| Crystal | Space group | Method | Formation energy [eV/atom] | measured |
|---|---|---|---|---|
| TlIn8Pb2 | I4/mmm | r2SCAN | 0.01 | - |
| trigonal Cs₂GeH₃ | P3m1, no. 156 | r2SCAN | -0.14 | - |
| orthorhombic CsInO | Fmmm, no. 69 | r2SCAN | -1.22 | - |
| trigonal KCu₂ScB₂S₆ | P3̄, no. 147 | HSEsol | -0.94 | - |
| SmNi2As2 | I4/mmm | r2SCAN+rVV10 | -0.89 | - |
| cubic Cs₂Zn₃Sn₂Bi₆ | I4̄3m, no. 217 | r2SCAN | -0.16 | - |
| hexagonal yttrium oxyselenide | P6₃/mmc, no. 194 | r2SCAN+rVV10 | -3.47 | - |
| orthorhombic CaMgPtO₄ | Pnma, no. 62 | r2SCAN | -2.05 | - |
| TiTaO3N | P21 | r2SCANh | -2.71 | - |
| Cu2Be3O4 | R-3m | r2SCAN+U | -2.02 | - |
| tetragonal Ba₃PdSc₂O₇ | P4/mmm, no. 123 | r2SCAN | -2.90 | - |
| orthorhombic Cu₂Ge₃As₂Te₂ | Cmc2₁, no. 36 | r2SCAN+rVV10 | -0.05 | - |
| Y2Cr2O7 | I41/a | r2SCAN+U | -2.95 | - |
| BaZrTeO6 | P312 | r2SCAN | -2.53 | - |
| monoclinic tungsten silicide | P2/m, no. 10 | r2SCAN | -0.28 | WSi2 (I4/mmm): formation enthalpy = -94.1 kJ/mol (298 K) |
| Sc2NiAs2 | P63/mmc | r2SCAN | -1.26 | - |
| tetragonal Li₃SnGe₂ | I4₁/a, no. 88 | rev-vdW-DF2 | -0.29 | - |
| triclinic Gd₃Au₅O₁₂ | P1̄, no. 2 | r2SCAN | -1.57 | - |
| rhombohedral HfTa₂MoC₄ | R3̄m, no. 166 | r2SCAN | -0.59 | - |
| triclinic CdZnSi₂AsP₃ | P1, no. 1 | r2SCAN | -0.30 | - |
| trigonal V₂Au₃N | P3̄m1, no. 164 | r2SCAN | -0.51 | - |
| trigonal palladium(IV) oxide | P3̄m1, no. 164 | rev-vdW-DF2 | -0.48 | - |
| hexagonal Sn₃W₂O₉ | P6₃/m, no. 176 | r2SCAN | -1.91 | - |
| orthorhombic V₃Mo₂Tc₃ | Pmmm, no. 47 | revTPSS | -0.26 | - |